1. WMo2VS8 (space group P3m1), bromine-on-sulfur substitution (Br_S) (site 4 of 8), 1 out of 24: r2SCAN+D3(BJ)-ATM DOS near EF (about ±0.4 eV) 0.122 states/eV per atom, spin polarization ratio near the Fermi energy -57.42 %, M_tot per cell 1.792 Bohr magnetons, largest atomic spin magnetic moment 0.591 Bohr magnetons
2. SnSiGe2Se8 (space group C2): HSE06 hybrid DFT mean atomic volume 29.4 Å³ per atom
3. Ti2MoMn3 (space group P4/mmm), (110) facet, film thickness 4.2 Å: DFT (PBEsol) total magnetic moment per atom 0.50 Bohr magnetons per atom
4. NiCuAl2 (space group Fm-3m): PET-OMat-S (machine-learned potential) longitudinal sound velocity vl (polycrystalline) 6.070 km/s, vt (polycrystal) 3.103 km/s, Debye temperature ΘD from the average sound velocity 445.7 K
5. In4P3As (space group R3m), (11-20) facet, film thickness 8.4 Å: HSE06 hybrid DFT calculated energy gap 1.82 eV
6. MgSc2Ir (space group P4/mmm), (110) surface, 13.2 Å film: r2SCAN+SOC DOS near EF (about ±0.2 eV) 0.596 states/eV per atom
7. CsRbK2OI2 (space group I4mm), neutral cesium antisite on the rubidium site (Cs_Rb), periodic cell with 35 atoms: DD-PBE0 calculated largest spacing between adjacent energy levels near the Fermi level 4.039 eV, calculated energy gap between occupied and unoccupied states 4.039 eV
8. Co3Ag (space group Pmmn): PBEsol+DMFT largest lasting magnetic moment of any d shell in the paramagnetic regime 1.339 Bohr magnetons, instantaneous d-shell moment (maximum over sites) 1.766 Bohr magnetons, quasiparticle mass enhancement 1/Z 4.119
9. LuNi (space group Pnma), (010) facet, film thickness 4.0 Å: r2SCAN+rVV10 work function 3.46 eV
10. GaNbO4 (space group I41md): vdW-DF3-opt2 calculated lowest direct band-gap energy E_dir 1.896 eV
11. YRhInGa4 (space group P4/mmm), tin-on-gallium substitution (Sn_Ga), 1 out of 16: r2SCAN+SOC DOS near EF (about ±0.4 eV) 0.295 states/eV per atom
12. TaSnSe2 (space group P63/mmc): HSE06 hybrid DFT (remark: doubtful) DOS near EF (about ±0.4 eV) 0.336 states/eV per atom